Within r2SCAN+rVV10, a 3-atom Ta cluster on Ru(0001), with a full layer of H in fcc hollows (lowest form found, including any reaction with the surface) (remark: this method missed its lab check; it reacts with the surface, and a lower structure may well be missing) is found to have a binding energy per atom against isolated adatoms (positive if bound) of 1.13 eV, an energy per atom relative to the bulk metal of 0.52 eV and a binding energy per atom against free atoms (positive if bound) of 7.79 eV.
a 6-atom Cu cluster on Si(100)-(2×1), with one Cl on each dimer atom (lowest form found, unreacted with the surface) was studied in rev-vdW-DF2 (remark: the same calculation in r2SCAN+rVV10 missed its lab check; an atom lies within the surface; a larger cell may hold a lower, longer shape; rests on an intact structure that is metastable against reacting with the surface), where its binding energy per atom against isolated adatoms (positive if bound) equals 0.67 eV, its energy to detach one atom as an isolated adatom equals 0.63 eV, its energy per atom relative to the bulk metal equals 1.17 eV, its binding energy per atom against free atoms (positive if bound) equals 2.42 eV, its energy to split into adsorbed clusters of 4 and 2 atoms equals 0.70 eV and its energy to split into adsorbed clusters of 3 and 3 atoms equals 0.73 eV.
Within DFT (PBEsol), Pd_5 on TiN(111) whose next N layer is fully replaced by NH (lowest-lying isomer found, unreacted with the support) (remark: the same calculation in r2SCAN+rVV10 missed its lab check; an idealized termination) is found to have a binding energy per atom against isolated adatoms (positive if bound) of 1.00 eV, an energy to detach one atom as an isolated adatom of 1.42 eV, an energy per atom relative to the bulk metal of 1.87 eV, a binding energy per atom against free atoms (positive if bound) of 2.58 eV and an energy to split into adsorbed clusters of 3 and 2 atoms of 2.60 eV.
Within RPBE, a 4-atom Sb cluster on W(110) (lowest form found, unreacted with the surface) (remark: the same calculation in r2SCAN+rVV10 missed its lab check; a much lower form may have been missed; a larger cell may hold a lower, longer shape) is found to have a binding energy per atom against isolated adatoms (positive if bound) of -0.19 eV, an energy to detach one atom as an isolated adatom of -0.27 eV, a binding energy per atom against free atoms (positive if bound) of 3.98 eV and an energy to split into adsorbed clusters of 2 and 2 atoms of -0.32 eV.